Calculated properties

amorphous multicomponent oxide with In, Ga and Zn cations in a mole ratio of 3:1:1, Ga atom (neighbours O at 1.87, 1.91 and 1.96 Å; nearest metal Ga at 2.89 Å; 1.64 Å from the defect) with the most spin in its sphere at an O vacancy with one H 2.4 Å away (charge 0; as H on metal; the missing O was bonded to 3 In and 1 Ga; the metals nearest to the vacant site are Ga at 1.6 Å, In at 2.3 Å, In at 2.5 Å, In at 3.6 Å and Ga at 3.8 Å) / DFT (r2SCAN) (remark: not checked against measurements; a learned potential made the glass; it may ionize in a larger cell; this method's Ga and In couplings were 30 to 70% too small in two measured radicals; the isotropic part lacks core polarization; this form is never the stable one in HSE06) / isotropic average Tr(A)/3 of the ⁶⁹Ga hyperfine tensor: 3467 MHz / ⁶⁹Ga principal hyperfine coupling (smallest in magnitude): 3412 MHz / ⁶⁹Ga hyperfine tensor eigenvalue of second-largest magnitude: 3413 MHz / ⁶⁹Ga hyperfine principal value (largest in magnitude): 3577 MHz